IrMoO₅ (space group Amm2, orthorhombic) (biaxially strained by +1.6% in the (001) plane, cell otherwise fixed) was studied in DFT-PBEsol, where its average nearest-neighbor distance equals 1.905 angstrom, its minimum distance from O to its nearest neighbors equals 1.781 angstrom and its maximum first-shell O–neighbour separation r_max equals 2.044 angstrom.
AsGaSe₂Te (space group R3m, rhombohedral) (keeping the SbGaSe₂Te lattice) was studied in PBE+D3(BJ), where its average nearest-neighbor distance equals 2.727 angstrom and its mean As-site bond distance (CN = 6) equals 2.768 angstrom.
Within DFT-PBEsol, a 2D slab of Ga₂SeTe (strained +3% along both in-plane axes) is found to have an average nearest-neighbor distance of 2.523 angstrom, a distance between the outermost atomic planes of 4.779 angstrom, a minimum distance from Se to its nearest neighbors of 2.550 angstrom and a maximum first-shell Se–neighbour separation r_max of 2.550 angstrom.
Within DFT-PBEsol, PdPtSi₂ (space group Pmn2₁, orthorhombic) (shear strain of +2.25% between the [001] and [100] directions) is found to have an average nearest-neighbor distance of 2.422 angstrom, a minimum distance from Pt to its nearest neighbors of 2.430 angstrom and a maximum first-shell Pt–neighbour separation r_max of 2.911 angstrom.